DFT results

Within DFT (PBEsol), FeOsBi2I2 [P2/m] (biaxial ε∥ = +3%, (100) plane) is found to have an avg. in-plane stress (+ = tension) of 2.888 GPa.
Within DFT (PBE), Ge2BiSbTeSe4 [Cm] (-2.4% biaxial strain in the (100) plane) is found to have an avg. in-plane stress (+ = tension) of -2.002 GPa.
indium monobismuthide [F-43m] (biaxial ε∥ = +1%, (110) plane) was studied in DFT (PBEsol), where its avg. in-plane stress (+ = tension) equals 0.540 GPa.
Within rev-vdW-DF2, MoSeTe [P-6m2] (-3% biaxial strain in (0001), no Poisson relaxation) is found to have an avg. in-plane stress (+ = tension) of -6.468 GPa.
ordered Hf0.5Ti0.5O2 [C2/m] (biaxial ε∥ = +1.6%, (001) plane) was studied in DFT (PBEsol), where its avg. in-plane stress (+ = tension) equals 4.612 GPa.
Within rev-vdW-DF2, CsSnBrI2 perovskite [P4/mmm] (biaxial ε∥ = +1.5%, (001) plane) is found to have an avg. in-plane stress (+ = tension) of 0.613 GPa.
ScAlNb2O8 [C222] (biaxial ε∥ = +3.6%, (010) plane) was studied in r2SCAN meta-GGA, where its avg. in-plane stress (+ = tension) equals 11.14 GPa.
Within DFT (PBEsol), ScCdInO4 [R3m] (biaxial ε∥ = -3%, (11-20) plane) is found to have an avg. in-plane stress (+ = tension) of -4.681 GPa.
Within DFT (PBE), indium gallium zinc oxide [R3m] (+2.4% biaxial strain in (0001), no Poisson relaxation) is found to have an avg. in-plane stress (+ = tension) of 7.410 GPa.
InGaO3 [R32] (+3% biaxial strain in (10-10), no Poisson relaxation) was studied in DFT (PBEsol), where its avg. in-plane stress (+ = tension) equals 10.65 GPa.
Within DFT (PBEsol), zinc-blende Si0.5Ge0.5 (biaxial ε∥ = -2.25%, (001) plane) is found to have an avg. in-plane stress (+ = tension) of -3.648 GPa.
Au7Cu [C2/m] (biaxial ε∥ = +3%, (100) plane) was studied in DFT (PBEsol), where its avg. in-plane stress (+ = tension) equals 4.120 GPa.
Within r2SCAN meta-GGA, BaHgPb [C2/m] (+4.5% biaxial strain in (001), no Poisson relaxation) is found to have an avg. in-plane stress (+ = tension) of 2.818 GPa.
Within DFT (PBE), Ba2Zr2N3F3 [P4mm] (-1.5% biaxial strain in (001), no Poisson relaxation) is found to have an avg. in-plane stress (+ = tension) of -3.545 GPa.
CoCuAl2 [Cmme] (biaxial ε∥ = -1.5%, (001) plane) was studied in DFT (PBE) (remark: doubtful), where its avg. in-plane stress (+ = tension) equals -5.552 GPa.
GaAlN2 [P4/mmm] (-0.8% biaxial strain in the (001) plane) was studied in WC (remark: doubtful), where its avg. in-plane stress (+ = tension) equals -3.434 GPa.